Simulation summary

tungsten on the gallium site near the interface of a-HfO$_2$ on a-InGa$_3$Zn$_2$O$_8$, depth in a-InGa$_3$Zn$_2$O$_8$ = 5.8 Å, relative to interface 1; TASK (remark: one site in one model; the glass itself may hold the carrier; includes a wider rearrangement of the stack; the same calculation in HSE06 missed its lab check); E(+3/+2) − E$_V$, with E$_V$ of amorphous InGa$_3$Zn$_2$O$_8$: 2.36 eV
H interstitial near the amorphous Al$_2$O$_3$/amorphous InGa$_3$Zn$_2$O$_8$ interface, distance to interface 1 = 0.6 Å, in a-InGa$_3$Zn$_2$O$_8$, CN(O) = 1 at q = +1, CN(Zn) = 1 at q = -1; DFT-HSE06 (remark: one site in one model; one charge is only metastable; the glass itself may hold the carrier; its depth differs with its charge; this method missed its lab check); E(+1/-1) − E$_V$, with E$_V$ of amorphous InGa$_3$Zn$_2$O$_8$: 3.63 eV; separation between the amorphous InGa$_3$Zn$_2$O$_8$ conduction-band edge and the +1/-1 trap level, E$_C$ − E$_t$: -0.77 eV; E(+1/-1) − E$_V$, with E$_V$ of amorphous Al$_2$O$_3$: 3.38 eV; separation between the amorphous Al$_2$O$_3$ conduction-band edge and the +1/-1 trap level, E$_C$ − E$_t$: 2.06 eV